bare W(110) surface, ordered monolayer of the alcohol C12H26O (R-OH → RO* + ½ H2, R = dodecyl), 3.54 molecules per nm², 1 per cell
functional: optB88-vdW on rev-vdW-DF2 geometries
remark: not checked against measurements; noisy by about 0.05 eV
work function of the uncoated surface: 5.06 eV

hydrogen outdiffusion at the niobium (110) surface, 1.6 H atoms/nm², from its most stable site 2.15 to 4.3 Å deep to that up to 2.15 Å deep, no tunneling
functional: rev-vdW-DF2 + harmonic transition-state theory
log10 of the rate constant in s⁻¹ (200 °C): 9.8
log10 of the rate constant in s⁻¹ (300 °C): 10.4
log10 of the rate constant in s⁻¹ (400 °C): 10.9

amorphous mixed oxide of indium, gallium and zinc in the atomic proportions 4:2:3, O atom (bonded to 2 In, 1 Ga and 1 Zn; to 1 In, 1 Ga and 1 Zn without the defect; 2.85 Å from the defect) at interstitial H (charge -1; as H on metal; nearest metals In at 1.8 Å, Ga at 2.3 Å, Ga at 2.7 Å, Zn at 2.8 Å and Zn at 3.0 Å)
functional: r2SCAN
remark: such values missed their lab check; a learned potential made the glass; usually not the lowest form at this charge
quadrupole coupling C_Q of ¹⁷O: -2.83 MHz
field-gradient asymmetry η: 0.28

entrance-channel complex of the gas-phase ScBr3 + AlH(CH3)2 → ScHBr2 + Al(CH3)2Br exchange reaction, singlet
functional: ωB97X-D3(BJ)
entropy at 298 K and 1 bar relative to the separated reactants: -181.4 J/(mol K)
Sc-C distance (additional bond between the two reactants): 2.25 Å
Sc-C Mayer bond order (additional bond between the two reactants): 0.59
total Hirshfeld charge on the first reactant's atoms: -0.03 e

amorphous oxide of In and Ga in the atomic ratio 1:2, Ga atom (neighbours O at 1.84, 1.85 and 1.87 Å; H at 1.56 Å; nearest metal Ga at 2.96 Å; 1.56 Å from the defect) at an O vacancy holding two H (charge 0; as two H on metals; the missing O was bonded to 4 Ga; nearest metals Ga at 1.6 Å, Ga at 2.1 Å, Ga at 2.3 Å, Ga at 2.3 Å and Ga at 3.2 Å)
functional: HSE06 on r2SCAN geometries
remark: such values missed their lab check; a learned potential made the glass
quadrupole coupling C_Q of ⁷¹Ga: -16.5 MHz
field-gradient asymmetry η: 0.45

P on Si's site with added H near the interface of HfO2/SiO2 on Si0.75Ge0.25(001) strained to Si, 3.1 Å into the Si0.75Ge0.25 from interface 1, the upper (001) face of Si0.75Ge0.25 against SiO2
functional: HSE06
remark: one site in one model; shallow levels aren't counted; the passivant doesn't stay bonded at the defect
stable charge across the gap of Si0.75Ge0.25: 0.00 e

HCO adsorbed on Ru(10-15) precovered with 0.6 cymene per nm², 1.69 nm² cell, cymene: p-cymene
functional: RPBE//rev-vdW-DF2
remark: the same calculation in rev-vdW-DF2 missed its lab check on clean surfaces; the search may have missed a lower arrangement of the layer; the clean surface's cell may differ in width
change in adsorption energy from the clean surface (positive if weaker): -0.04 eV

Sn2Au2Ba in P4/nmm, No. 129, r2SCAN structure
functional: r2SCAN
product ρλ of resistivity and mean free path (constant mean free path, along a): 12.8 ×10⁻¹⁶ Ω m²
product ρλ of resistivity and mean free path (constant mean free path, along c): 31.9 ×10⁻¹⁶ Ω m²
product ρλ of resistivity and mean free path (constant mean free path, from the conductivity's mean over directions): 16.0 ×10⁻¹⁶ Ω m²

cyclo[CH2CH2CH2CH2CH2CH2]* on Cu(111)
functional: optB88-vdW//rev-vdW-DF2
remark: the same calculation in rev-vdW-DF2 missed its lab check
adsorption energy (negative if bound): -0.61 eV
formation energy (against CH4(g) and H2(g)): 3.21 eV

Nb(CH3)3Cl surface species on a NbSi2(10-12) slab with silicon termination
functional: rev-vdW-DF2
remark: some starts fell apart, so it may be short-lived
shortest bond from adsorbate Nb to surface Si: 2.65 Å
shortest bond from adsorbate Nb to surface Nb: 3.05 Å
shortest bond from adsorbate C to surface Si: 1.96 Å
shortest bond from adsorbate C to surface Nb: 2.54 Å
shortest bond from adsorbate H to surface Nb: 2.11 Å
shortest bond from adsorbate Cl to surface Si: 2.24 Å

Si substituting for C close to the interface between SiO2 and 4H-SiC(1-100), 0.2 Å into the amorphous SiO2 from interface 1, at a site bonded to 1 O + 3 Si
functional: HSE06
remark: one site in one model; one charge is only metastable; this method missed its lab check
transition level above valence band of amorphous SiO2 (-1/-2): 6.15 eV
transition level below conduction band of amorphous SiO2 (-1/-2): 1.32 eV

gas-phase reaction SiMe3(NHSiMe3) + NH3 → SiMe2(NH2)(NHSiMe3) + CH4
functional: r2SCAN-D4//PBE0-D3(BJ)
remark: not checked against measurements; the barrier from the reactants' complex may be much higher
activation enthalpy at 298 K (one step, from separated reactants): 192.1 kJ/mol

gas-phase dissociative electron attachment e⁻ + RhCp(CO)(py) → RhCp(py)⁻ (rearranged) + CO, py: pyridine
functional: B2GP-PLYP-D3(BJ)//ωB97X-D3(BJ)
remark: not checked against measurements
thermochemical threshold energy at 0 K: 1.09 eV

amorphous Si3N4, surface groups: 4.3 NH2/nm² + 4.3 NH/nm², reaction N-H* + Ru(EtCp)(dmpd) → N-Ru(EtCp)* + Hdmpd (Ru(EtCp)(dmpd) = (2,4-dimethylpentadienyl)(ethylcyclopentadienyl)ruthenium) at a full inhibitor layer of butanal (bound by butanal → C4H8O*; 0.9 per nm²), 1.16 nm² cell
functional: HSE06-D3(BJ)//r2SCAN+rVV10
remark: not checked against measurements; its edge-sharing tetrahedra may be unusually reactive; one patch of a glass that a learned potential made; the slab has a lower form
reaction energy (from the separated reactants to the adsorbed products): -0.28 eV
reaction energy (from the separated reactants to the separated products): 0.50 eV

amorphous oxide of In and Ga in the atomic ratio 3:1, O atom (neighbours Ga at 1.89 Å (which has 5 O), In at 2.16 Å (5 O), In at 2.22 Å (6 O), In at 2.25 Å (5 O); 3.89 Å from the defect) at an O vacancy (charge +2; the missing O was bonded to 1 In and 2 Ga; nearest metals Ga at 2.1 Å, In at 2.3 Å, Ga at 2.8 Å, In at 3.4 Å and Ga at 3.4 Å), 1 eV broadening, energy scale calibrated to ZnO's measured peak
functional: LAK with a full core hole on r2SCAN geometries
remark: not checked against measurements; a learned potential made the glass; includes a lasting rearrangement of the glass
peak cross-section of the O K-edge absorption (1st of 3 peaks): 0.97 Mb
peak cross-section of the O K-edge absorption (2nd of 3 peaks): 0.78 Mb
peak cross-section of the O K-edge absorption (3rd of 3 peaks): 0.76 Mb

free-standing (001) slab of polar orthorhombic (Pca21) ZrO2 with 6 cation layers, polar axis c, with 1 × (O replaced by N on the positive face and H⁺ added on the negative face) per 27 Å² cell
functional: one-shot HSE06 on r2SCAN+rVV10 orbitals and geometries
remark: not checked against measurements; sensitive to the arrangement of H; the k-mesh can miss a band edge
electron affinity (from the bulk band edge, polarization's positive face): 3.26 eV
electron affinity (from the bulk band edge, polarization's negative face): 1.91 eV

α-Al2O3 in R-3c, No. 167, complex of a Ge dopant on an Al site and an O vacancy, charge -2, spin 1/2, about C1 symmetry, nucleus: Ge with 2 O at 2.13 to 2.41 Å and 2 Al at 2.34 to 2.36 Å, part of the defect and with the most spin
functional: DD-PBE0 on HSE06 geometries
remark: the isotropic part lacks core polarization
isotropic ⁷³Ge hyperfine coupling a: -428 MHz
axial ⁷³Ge hyperfine coupling b (A∥ = a + 2b): -27.8 MHz

polar orthorhombic HfO2 containing Zr on 75% of the cation sites in a planar arrangement, adjacent cation planes normal to the a axis being filled in turn, stress-free, Zr24Hf8O64 cell
functional: HSE06
remark: not checked against measurements
mean optical permittivity: 4.62

one Ag atom on free-standing graphene with a N-substituted C monovacancy (3 N atoms replacing the rim atoms)
functional: HSE06+rVV10 on r2SCAN+rVV10 geometries
remark: the same calculation in r2SCAN+rVV10 missed its lab check
binding energy (at its deepest site, against the free atom, positive if bound): 2.24 eV
energy relative to the free atom (at the transition state for passing through): 2.52 eV
energy relative to an adatom on the pristine sheet (at its deepest site): -2.06 eV
energy relative to an adatom on the pristine sheet (at the transition state for passing through): 2.69 eV

the gas-phase dissociative electron attachment e⁻ + TiCl3(OtBu) → TiCl2(OtBu) + Cl⁻
functional: B2GP-PLYP-D3(BJ)//ωB97X-D3(BJ)
remark: not checked against measurements
thermochemical threshold energy at 0 K: 0.69 eV

acid hydrolysis of the Si–N bond in the silicon nitride cluster model Si(OH)3-NHSi(OH)3 by H3O⁺ in aqueous solution, 3 further explicit waters, etchant at 1 mol/L, associative path
functional: PBE0-D3(BJ)/SMD//B3LYP-D4
remark: this method missed its lab check; the change with temperature is unreliable; ωB97M-V's Si-N barriers are far below those from measured etch rates
log10 of the Eyring rate per bond in s⁻¹ (80 °C, 1 mol/L of etchant): 5.0
log10 of the Eyring rate per bond in s⁻¹ (160 °C, 1 mol/L of etchant): 4.6

hydrogenated amorphous SiC with 42 atomic percent hydrogen (simulated as Si40C44H60), reaction Si-Si + H2 → Si-H + H-Si of one molecule with one Si-Si bond, at one 2.4 Å bond picked for a low transition state, with the attacked Si bonded to 3 C and 1 Si, and the leaving Si to 3 C and 1 Si at angles of 96°, 101° and 118° to the bond
functional: PBE0-D3(BJ) on r2SCAN+rVV10 geometries
remark: the glass is a bond-switching model; the highest of 2 saddles
calculated gap of the cell at Γ (at the transition state): 4.24 eV

aqueous cleavage of the Ge-Cl bond of Ge(OH)3-Cl by H2O2 (keeping its O-O bond), 3 further explicit waters, etchant at 1 mol/L, associative path
functional: ωB97M-V/SMD//B3LYP-D4
remark: this method missed its lab check
electronic energy of the reactant complex relative to the separated reactants: -47.6 kJ/mol
electronic energy of the first transition state relative to the separated reactants (Ge-O forms and H transfer): -20.6 kJ/mol
electronic energy of the intermediate relative to the separated reactants (adduct): -31.1 kJ/mol
electronic energy of the second transition state relative to the separated reactants (Ge-Cl breaks): -17.2 kJ/mol
electronic energy of the product complex relative to the separated reactants: -29.1 kJ/mol

two-atom system of uncharged Ge and Pd in free space, lowest electronic state found, spin-unrestricted
functional: scalar-relativistic CCSD(T)
remark: unlike r2SCAN's
net number of unpaired spins (1.3 Å apart): 0.00

the reaction CH3CHCH* → CH3CCH* + H* on Al/Rh-terminated RhAl(110)
functional: r2SCAN+rVV10//rev-vdW-DF2
remark: the same calculation in rev-vdW-DF2 missed its lab check
activation barrier from the adsorbed reactant: 0.66 eV

hydrogenated a-SiCN containing 21 atom % H (Si46N32C26H28 supercell), reaction Si-N + H2O → Si-OH + H-N of one molecule with one Si-N bond, at one 1.79 Å bond picked for a low transition state and for a low product, with the attacked Si bonded to 1 H and 3 N, and the leaving N to 3 Si at angles of 89° and 120° to the bond
functional: r2SCAN+rVV10
remark: the glass is a bond-switching model; this glass's gap and easiest reactions may be those of defects; the highest of 2 saddles
calculated gap of the cell at Γ (at the transition state): 1.66 eV

the reaction AlI* → Al* + I* on Al/Ni-terminated NiAl(110)
functional: optB88-vdW//rev-vdW-DF2
remark: this method puts whole depositions too far uphill
reaction energy (each species adsorbed separately): 0.56 eV

Ti-site co-substituted α-PbO2-type TiO2 (1 Al + 1 Sb, 16-f.u. cell), lowest arrangement found, stress-free, space group P1
functional: r2SCAN+rVV10
remark: not checked against measurements; the α-PbO2-type cell's phonons weren't tested
mean bond length of Ti: 1.940 Å
effective coordination number of Ti: 5.5
mean bond length of Sb: 1.979 Å
effective coordination number of Sb: 6
mean bond length of Al: 1.920 Å
effective coordination number of Al: 5.9

a-InGaZnO4 cooled at a rate of 3 × 10¹² K/s, Zn atom (bonded to 5 O; to 4 O without the defect; 2.47 Å from the defect) at interstitial H (charge -1; as a hydroxyl; nearest metals Ga at 2.4 Å, Ga at 2.4 Å, Zn at 2.5 Å, In at 3.1 Å and In at 3.2 Å)
functional: r2SCAN
remark: not checked against measurements; a learned potential made the glass; metals trap two of the electrons, and in HSE06 such forms are almost never as stable as charge +1; includes a lasting rearrangement of the glass; without the cell's charged background, about 0.2 eV higher per unit of positive charge; with the core hole its sign may differ
initial-state Zn 1s binding-energy shift (relative to its element's mean in the defect-free film): 0.00 eV
initial-state Zn 1s binding-energy shift (relative to the same atom without the defect): -0.13 eV

unpassivated silicon (100) in the p(2×2) tilted-dimer structure, C atom (in C2H5S; bonded to 3 H and C) of reacted EtSH (split into C2H5S (on Si) and H (on Si)), coverage 0.85 per nm²
functional: r2SCAN+rVV10
remark: other products may be lower
bond length C-H: 1.09 Å
bond length C-C: 1.52 Å
height above the adsorbate-free surface's top heavy atom: 3.7 Å

amorphous SiO2 with 4.1 Si-CH3 per nm², Cl atom (bonded to Al) of intact adsorbed AlMe2Cl, coverage 0.69 per nm²
functional: HSE06 ΔSCF on r2SCAN+rVV10 geometries
remark: its lab check passed, but had no case like this; one small patch, and a learned potential made the glass
core-level Cl 2p3/2 binding energy (from the vacuum level of the adsorbate-free surface, calibrated to one measured line): 203.23 eV

gas-phase reaction Pb(OtBu)2 → Pb(OtBu) + OtBu
functional: ωB97M-V//PBE0-D3(BJ)
remark: not checked against measurements
bond dissociation enthalpy at 298 K: 273.1 kJ/mol
Gibbs energy of reaction at 298 K and 1 bar: 217 kJ/mol
Gibbs energy of reaction at 500 K and 1 bar: 176 kJ/mol
Gibbs energy of reaction at 700 K and 1 bar: 136 kJ/mol